DFT results

| Formula | Symmetry | Method | Result |
|---|---|---|---|
| trigonal Th₂N₃H | P3m1 | r2SCAN with spin–orbit coupling | valence spin splitting 120 meV; conduction spin splitting 0.00 meV; conduction spin splitting coefficient α 0.07 eV Å |
| monoclinic C₅H₄N₄O | C2/c | r2SCAN with spin–orbit coupling | valence spin splitting 0.00 meV; valence spin splitting coefficient α 0.00 eV Å; conduction spin splitting 0.00 meV; conduction spin splitting coefficient α 0.00 eV Å |
| orthorhombic In₂LiKO₄ | Cmcm | r2SCAN with spin–orbit coupling | valence spin splitting 0.00 meV; valence spin splitting coefficient α 0.00 eV Å; conduction spin splitting 0.00 meV; conduction spin splitting coefficient α 0.00 eV Å |
| orthorhombic Au₄Cs₅Br | Immm | r2SCAN with spin–orbit coupling | valence spin splitting 0.00 meV; valence spin splitting coefficient α 0.00 eV Å; conduction spin splitting 0.00 meV; conduction spin splitting coefficient α 0.00 eV Å |
| Ca2CeCl8 | C2/m | r2SCAN with spin–orbit coupling | valence spin splitting 0.00 meV; valence spin splitting coefficient α 0.00 eV Å; conduction spin splitting 0.00 meV; conduction spin splitting coefficient α 0.00 eV Å |
| tetragonal PbCs₂Br₂F₂ | I4/mmm | r2SCAN with spin–orbit coupling | valence spin splitting 0.00 meV; valence spin splitting coefficient α 0.00 eV Å; conduction spin splitting 0.00 meV; conduction spin splitting coefficient α 0.00 eV Å |
| TlC4O2F2 | P-1 | r2SCAN with spin–orbit coupling | valence spin splitting 0.00 meV; valence spin splitting coefficient α 0.00 eV Å; conduction spin splitting 0.00 meV; conduction spin splitting coefficient α 0.00 eV Å |
| triclinic Bi₁₁O₂₀P | P1 | r2SCAN with spin–orbit coupling | valence spin splitting 6 meV; conduction spin splitting 32 meV |